Simulation summary

## VNbS4 [Cmmm], (010) surface, 16.6 Å film
PBE results
remark: doubtful: it includes the strain energy of another functional's geometry
surface energy: 0.2 J/m2

## (100)-oriented ordered W0.5Mo0.5Si2 surface [Cmmm, No. 65], 9.0 Å thick film
LDA results
surface energy: 2.6 J/m2